crystal, space group, theory, result
L21 Rh2MnGe, -, DFT (r2SCAN), site moments (Rh) 0.55 μB; site moments (Mn) 3.87 μB
Sc4IrPd3, P4/mmm, DFT (r2SCAN), site moments (Ir) 0.07 μB
C32H26CrN6S8, "P-1, no. 2", r²SCAN+rVV10, site moments (Cr) 2.25 μB
AgBi6O4(AsO4)4, "P-1, no. 2", DFT (r2SCAN), site moments (Ag) 0.46 μB
Mn2CoNi2PtAl2, P-4m2, DFT (r2SCAN), site moments (Mn) 3.61 μB; site moments (Co) 1.52 μB; site moments (Pt) 0.24 μB; site moments (Al) -0.05 μB
Ag2PbBiF8, P-1, DFT (r2SCAN), site moments (Ag) 0.32 μB
CuNi4InSe8, "F-43m, no. 216", DFT (r2SCAN), site moments (Cu) -0.08 μB; site moments (Ni) 0.92 μB; site moments (In) 0.03 μB
K3Ce3CrS8, R-3m, r²SCAN+rVV10, site moments (Ce) 0.72 μB; site moments (Cr) 2.87 μB
Ni5Rh2Pt5, "C2/m, no. 12", DFT (r2SCAN), site moments (Rh) 1.01 μB
Mn3Sn, "Pm-3n, no. 223", DFT (r2SCAN), site moments (Sn) -0.05 μB
C14 NbCo2, -, DFT (r2SCAN), site moments (Nb) 0.34 μB
NiCr2GeO6, "R3, no. 146", r²SCAN+U, site moments (Ni) -1.66 μB
Rb2U2HfTe6, "C2/m, no. 12", r²SCAN+rVV10, site moments (U) 2.70 μB; site moments (Hf) 0.13 μB
Sc5CoZn4, "P4/mmm, no. 123", DFT (r2SCAN), site moments (Co) 1.43 μB
NbNiIr2, P4/mmm, DFT (r2SCAN), site moments (Nb) -0.08 μB; site moments (Ni) 0.48 μB; site moments (Ir) 0.20 μB
Sr4RhTi3O12, "C2/m, no. 12", DFT (r2SCAN), site moments (Rh) 0.48 μB